Simulation summary

[PBEsol] BiSb3Se2Te4 [Cm], (010) facet, 4.2 Å film: mean nearest-neighbour distance = 2.698 Å, slab thickness between the outermost nuclei = 4.009 Å, shortest interatomic contact = 2.557 Å
[PBE] ordered PbSe0.5Te0.5 [R-3m], (11-20) facet, 6.8 Å film: mean nearest-neighbour distance = 3.077 Å, slab thickness between the outermost nuclei = 4.647 Å, shortest interatomic contact = 3.018 Å
[PBE] ordered Cd0.5Zn0.5S [R3m], (11-20) facet, 6.0 Å film: mean nearest-neighbour distance = 2.354 Å, slab thickness between the outermost nuclei = 4.445 Å, shortest interatomic contact = 2.277 Å
[PBEsol] TiNbC2 [P4/mmm], (110) facet, 8.8 Å film: mean nearest-neighbour distance = 2.118 Å, slab thickness between the outermost nuclei = 6.664 Å, shortest interatomic contact = 2.041 Å